Calculated properties

[r2SCAN+D3(BJ)-ATM] CdHg₂Zn₂Te₅ in R3m (remark: doubtful: it includes the strain energy of another functional's geometry): formation energy = -0.37 eV per atom